Relaxed structures from a DFT study of Sb on C's site in C (Fd-3m)

They can include metastable forms, forms that only their symmetry keeps from distorting, and reference structures, such as a clean host or a free molecule. Many lattices were held, and may come from another functional. Learned potentials proposed many of the starting structures, and made any amorphous part.

A supercell with the defect (215 C and 1 Sb atoms, net moment 1 μB), relaxed in HSE06:
216
Lattice="0 0 10.6793 0 -10.6793 0 10.6793 0 0" pbc="T T T"
C 7.372 -2.922 0.238
C 9.527 -5.077 0.263
C 0.45 -10.228 0.445
C 3.994 -10.224 0.443
C 7.561 -10.228 0.441
C 2.233 -8.462 0.445
C 5.777 -8.46 0.445
C 9.347 -8.462 0.443
C 0.484 -6.714 0.443
C 3.999 -6.68 0.446
C 7.562 -6.695 0.449
C 2.233 -4.897 0.443
C 5.763 -4.894 0.446
C 0.466 -3.112 0.448
C 3.999 -3.111 0.441
C 2.23 -1.328 0.445
C 5.736 -1.286 0.434
C 9.344 -1.313 0.445
C 3.113 -9.342 1.336
C 6.669 -9.346 1.335
C 10.237 -9.345 1.335
C 1.355 -7.584 1.335
C 4.872 -7.588 1.338
C 8.453 -7.577 1.337
C 3.116 -5.787 1.335
C 10.293 -5.843 1.317
C 1.347 -4.003 1.337
C 4.881 -4.006 1.333
C 3.117 -2.219 1.334
C 6.614 -2.164 1.31
C 1.359 -0.422 1.337
C 4.873 -0.423 1.33
C 8.456 -0.432 1.333
C 6.611 -5.856 1.359
Sb 8.436 -3.986 1.354
C 10.306 -2.161 1.358
C 2.236 -10.223 2.226
C 5.78 -10.231 2.225
C 9.349 -10.228 2.228
C 0.452 -8.458 2.227
C 3.994 -8.465 2.226
C 7.56 -8.464 2.23
C 2.228 -6.681 2.227
C 5.738 -6.723 2.229
C 9.341 -6.695 2.228
C 0.466 -4.891 2.228
C 3.999 -4.899 2.228
C 2.234 -3.11 2.229
C 5.771 -3.117 2.223
C 0.493 -1.289 2.228
C 4.001 -1.33 2.225
C 7.567 -1.321 2.222
C 7.372 -5.101 2.418
C 9.551 -2.922 2.417
C 1.341 -9.341 3.118
C 4.891 -9.348 3.119
C 8.455 -9.347 3.12
C 3.111 -7.571 3.119
C 6.663 -7.588 3.127
C 10.237 -7.571 3.12
C 1.341 -5.788 3.12
C 4.873 -5.797 3.128
C 3.117 -4.005 3.12
C 1.359 -2.214 3.126
C 4.89 -2.222 3.117
C 3.119 -0.442 3.118
C 6.672 -0.441 3.117
C 10.246 -0.424 3.127
C 8.431 -5.856 3.179
C 6.614 -4.029 3.175
C 10.306 -3.981 3.179
C 8.479 -2.165 3.175
C 0.451 -10.226 4.013
C 4.005 -10.235 4.007
C 7.564 -10.231 4.01
C 2.224 -8.454 4.007
C 5.777 -8.468 4.012
C 9.344 -8.46 4.012
C 0.447 -6.677 4.005
C 3.996 -6.681 4.013
C 2.23 -4.895 4.012
C 9.344 -4.895 4.026
C 4.001 -3.114 4.01
C 7.567 -3.117 4.019
C 2.238 -1.328 4.012
C 5.787 -1.337 4.003
C 7.561 -6.723 4.051
C 5.736 -4.905 4.054
C 0.493 -3.112 4.051
C 9.355 -1.286 4.053
C 3.116 -9.346 4.897
C 6.671 -9.348 4.898
C 10.238 -9.343 4.9
C 1.335 -7.565 4.896
C 4.89 -7.569 4.899
C 8.452 -7.589 4.918
C 3.113 -5.789 4.9
C 6.662 -5.797 4.916
C 10.237 -5.787 4.903
C 1.359 -4.003 4.918
C 4.873 -4.01 4.917
C 8.456 -4.007 4.908
C 3.119 -2.221 4.898
C 6.672 -2.222 4.899
C 10.246 -2.212 4.916
C 1.339 -0.441 4.899
C 4.894 -0.445 4.895
C 8.459 -0.423 4.917
C 2.227 -10.233 5.786
C 5.782 -10.235 5.784
C 9.346 -10.224 5.795
C 0.447 -8.453 5.787
C 4.003 -8.457 5.787
C 7.563 -8.465 5.796
C 2.223 -6.677 5.787
C 5.776 -6.681 5.793
C 9.344 -6.68 5.791
C 0.45 -4.895 5.791
C 3.994 -4.896 5.795
C 7.561 -4.899 5.791
C 2.236 -3.114 5.796
C 5.78 -3.114 5.788
C 9.349 -3.112 5.791
C 0.451 -1.327 5.793
C 4.005 -1.333 5.784
C 7.564 -1.33 5.788
C 1.336 -9.344 6.675
C 4.892 -9.346 6.673
C 8.453 -9.342 6.677
C 3.114 -7.566 6.676
C 6.671 -7.571 6.679
C 10.238 -7.568 6.675
C 1.338 -5.788 6.675
C 4.889 -5.789 6.677
C 8.455 -5.787 6.674
C 3.113 -4.004 6.677
C 6.669 -4.005 6.672
C 10.237 -4.005 6.674
C 1.341 -2.221 6.678
C 4.891 -2.221 6.671
C 8.455 -2.219 6.672
C 3.116 -0.443 6.673
C 6.671 -0.442 6.67
C 10.238 -0.44 6.676
C 0.447 -10.232 7.566
C 4.003 -10.232 7.562
C 7.564 -10.223 7.554
C 2.225 -8.455 7.564
C 5.783 -8.454 7.565
C 9.344 -8.462 7.557
C 0.45 -6.679 7.558
C 4.003 -6.676 7.566
C 7.562 -6.681 7.561
C 2.233 -4.894 7.557
C 5.777 -4.894 7.559
C 9.347 -4.897 7.557
C 0.452 -3.112 7.561
C 3.994 -3.114 7.553
C 7.56 -3.11 7.555
C 2.224 -1.333 7.565
C 5.777 -1.327 7.551
C 9.344 -1.327 7.559
C 6.671 -9.34 8.448
C 8.455 -7.584 8.435
C 6.67 -5.788 8.449
C 10.242 -5.792 8.439
C 1.355 -4.005 8.435
C 4.872 -4.002 8.431
C 8.453 -4.002 8.442
C 3.111 -2.221 8.448
C 6.663 -2.213 8.431
C 10.237 -2.22 8.448
C 4.89 -0.441 8.45
C 8.452 -0.422 8.43
C 3.114 -9.343 8.453
C 10.238 -9.344 8.451
C 1.337 -7.566 8.453
C 4.893 -7.565 8.454
C 3.115 -5.788 8.451
C 1.335 -0.443 8.454
C 2.223 -10.232 9.342
C 5.776 -10.226 9.338
C 9.344 -10.228 9.339
C 0.45 -8.461 9.34
C 4.003 -8.453 9.343
C 7.562 -8.458 9.338
C 2.232 -6.679 9.34
C 5.784 -6.676 9.343
C 9.347 -6.714 9.305
C 0.484 -4.897 9.305
C 3.999 -4.894 9.339
C 7.562 -4.891 9.324
C 2.228 -3.112 9.338
C 5.738 -3.111 9.296
C 9.341 -3.112 9.324
C 0.447 -1.334 9.342
C 3.996 -1.326 9.338
C 7.561 -1.288 9.296
C 1.338 -9.344 10.231
C 4.889 -9.342 10.23
C 8.455 -9.345 10.232
C 3.115 -7.568 10.231
C 6.67 -7.57 10.231
C 10.242 -7.58 10.227
C 1.351 -5.792 10.227
C 4.887 -5.787 10.232
C 8.473 -5.843 10.176
C 3.116 -4.005 10.232
C 6.611 -3.981 10.163
C 10.293 -4.023 10.176
C 1.341 -2.22 10.231
C 4.874 -2.212 10.222
C 8.431 -2.161 10.163
C 3.113 -0.439 10.23
C 6.662 -0.423 10.222
C 10.237 -0.437 10.232
